{"compound": "InGaO₃(101̄0)/NaYS₂(0001)", "method": "r²SCAN+rVV10 with HSE06 band edges", "valence offset (film less substrate) [eV]": -1.73, "conduction offset (film less substrate) [eV]": -1.62}
{"compound": "LaRh₂(110) on a Ba₂ZnBi₂(011) substrate", "method": "r²SCAN+rVV10", "shortest distance across [Å]": 2.53, "interface dipole [eV]": 0.246}
{"compound": "ZnAl₂Te₄(100)/cubic CdS(100)", "method": "r²SCAN+rVV10 with HSE06 band edges", "valence offset (film less substrate) [eV]": 1.18, "conduction offset (film less substrate) [eV]": 1.27}
{"compound": "In(110) on a NbTe₄(100) substrate", "method": "r²SCAN+rVV10", "work of separation [J/m²]": 0.734, "shortest distance across [Å]": 2.99, "contact potential [eV]": -0.723}